{"formula": "nitrided SiO2 on the polar faces of 4H-SiC", "case": "C dangling bond (backed by three Si) with added F (charge 0; 0.2 Å into the 4H-SiC from the interface at the C face (000-1) of 4H-SiC; nearest its centre are C at 0.7 Å, F at 0.7 Å and Si at 2.1 Å) in a stack", "xc": "PBEsol on HSE06 geometries", "remark": "atoms' shifts narrowly missed their lab check; one small model of the interface", "defect-induced initial-state ΔE_B(Si 2p) for one atom at a distance of 3.3 Å from the defect center [eV]": 0.00, "defect-induced initial-state ΔE_B(O 1s) for one atom at a distance of 3.4 Å from the defect center [eV]": -0.12, "defect-induced initial-state ΔE_B(C 1s) for one atom at a distance of 3.5 Å from the defect center [eV]": 0.07, "defect-induced initial-state ΔE_B(C 1s) for one atom at a distance of 3.6 Å from the defect center [eV]": 0.09, "defect-induced initial-state ΔE_B(O 1s) for one atom at a distance of 3.7 Å from the defect center [eV]": -0.15, "defect-induced initial-state ΔE_B(C 1s) for one atom at a distance of 3.7 Å from the defect center [eV]": 0.10}
{"formula": "SiO2/Si3N4 stack", "case": "N dangling bond (backed by two Si) with Se in place of the N (charge 0; 5.6 Å into the amorphous Si3N4 from the interface; nearest its centre are Se at 0.0 Å, Si at 2.2 Å and Si at 2.2 Å) in a stack", "xc": "PBEsol on HSE06 geometries", "remark": "atoms' shifts narrowly missed their lab check; one small model of the interface", "change in Si 2p binding energy on introducing the defect (initial-state model, single atom, lower in value of 2 kinds of site 2.2 Å from the defect centre) [eV]": -0.01, "initial-state Si 2p core-electron binding energy shift (ΔCEBE) induced by the defect on one atom lying 2.2 Å from its centre, the higher in value of 2 classes at that radius [eV]": 0.28, "defect-induced initial-state ΔE_B(N 1s) for one atom at a distance of 2.6 Å from the defect center [eV]": -0.45, "defect-induced initial-state ΔE_B(N 1s) for one atom at a distance of 3.0 Å from the defect center [eV]": -0.05, "defect-induced initial-state ΔE_B(N 1s) for one atom at a distance of 3.1 Å from the defect center [eV]": 0.09, "defect-induced initial-state ΔE_B(Si 2p) for one atom at a distance of 3.1 Å from the defect center [eV]": 0.15}